Calculated properties

Crystal, Space group, System, Functional, Result
SnSb2Te4, -, "2D sheet, in-plane strain: +0.75%, biaxial", PBE, calculated energy gap 0.58 eV
HfNbTi2O8, Cm, +1.6% biaxial strain in the (100) plane, PBEsol, unit cell dimension a 12.26 angstrom; lattice parameter b 3.965 angstrom; c-axis length 6.782 angstrom; crystallographic density Dx 5.244 g cm⁻³; ⟨dNN⟩ 1.916 angstrom; min. Hf–1NN distance 1.994 angstrom